Q: What does LDA give for ordered Ga0.25Al0.75Sb (space group #115) (P = 4 GPa)?
A: The volume change is -5.999 %.

Task: estimate the PBE result for ScGaO3 (space group #155) (P = 4 GPa).
Answer: volume change -2.082 %

Q: What does LDA give for ordered PbHf0.5Zr0.5O3 (space group #123) (P = 4 GPa)?
A: The volume change is -2.005 %.

Task: estimate the PBEsol result for anti-CdI2-type dititanium monoxide (space group #164) (P = 6 GPa).
Answer: volume change -2.842 %

Q: What does r2SCAN+rVV10 give for ZnSn3O4 (space group P4mm) (at 3 GPa)?
A: The volume change is -8.021 %.

Task: estimate the LDA result for Au2HgSn (space group #187) (P = 0.5 GPa).
Answer: volume change -0.506 %

Q: What does PBEsol give for Cs3AuTe (space group #194) (P = 4 GPa)?
A: The volume change is -28.21 %.

Q: What does LDA give for AgGaOTe (space group #160) (P = 2 GPa)?
A: The volume change is -3.865 %.

Task: estimate the PBE result for Co2HfSi2 (space group #139) (P = 8 GPa).
Answer: volume change -3.765 %

Task: estimate the PBEsol result for Y2Se2Te (space group #119) (P = 6 GPa).
Answer: volume change -9.427 %

Q: What does LDA give for Rb2Te (space group P63/mmc) (at 3 GPa)?
A: The volume change is -11.78 %.

Q: What does PBE give for TiCoGa5 (space group #123) (P = 3 GPa)?
A: The volume change is -2.562 %.

Task: estimate the PBEsol result for PbSnSeTe (space group #160) (P = 3 GPa).
Answer: volume change -5.248 %

Task: estimate the PBEsol result for RbLiMgF4 (space group #123) (P = 8 GPa).
Answer: volume change -13.93 %

Task: estimate the PBEsol result for Li2I3 (space group #167) (P = 2 GPa).
Answer: volume change -7.936 %

Q: What does rev-vdW-DF2 give for InScAsI (space group P-6m2) (at 3 GPa)?
A: The volume change is -12.25 %.

Task: estimate the PBE result for Ba2AlTaSe6 (space group #123) (P = 3 GPa).
Answer: volume change -4.668 %

Task: estimate the PBE result for Ge3Si3N8 (space group P-6) (at 20 GPa).
Answer: volume change -8.520 %

Q: What does PBE give for 24R-carborundum (P = 4 GPa)?
A: The volume change is -1.799 %.

Q: What does r2SCAN+D3(BJ) give for MgZnNBr (space group R3m) (at 1 GPa)?
A: The volume change is -1.235 %.

Task: estimate the rev-vdW-DF2 result for MoReS4 (space group P-6m2) (at 1 GPa).
Answer: volume change -2.338 %

Task: estimate the PBEsol result for Rb2CuSbCl6 (space group #164) (P = 6 GPa).
Answer: volume change -17.06 %

Q: What does PBEsol give for ordered InP0.6As0.4 (space group #160) (P = 1.5 GPa)?
A: The volume change is -2.251 %.

Q: What does PBEsol give for ScYAl2O6 (space group #155) (P = 4.5 GPa)?
A: The volume change is -2.084 %.

Q: What does PBEsol give for Zr2Ni (space group I4/mcm) (at 2 GPa)?
A: The volume change is -1.495 %.

Q: What does PBEsol give for HfZr2NbO8 (space group #166) (P = 7.5 GPa)?
A: The volume change is -2.643 %.

Q: What does PBE+D3(BJ) give for WReSSe3 (space group P3m1) (at 2 GPa)?
A: The volume change is -3.958 %.

Task: estimate the PBEsol result for Cs6CoZnCl10 (space group #121) (P = 4.5 GPa).
Answer: volume change -17.44 %

Q: What does PBEsol give for IrCo3GeSi3 (space group #146) (P = 7.5 GPa)?
A: The volume change is -2.917 %.

Task: estimate the PBE result for Ba2InNbO6 (barium indium niobate) (space group #123) (P = 3 GPa).
Answer: volume change -2.157 %

Q: What does PBE give for Zn3Ge2 (space group #127) (P = 4 GPa)?
A: The volume change is -6.027 %.

Q: What does PBEsol give for ZrNb5N6 (space group #155) (P = 3 GPa)?
A: The volume change is -0.898 %.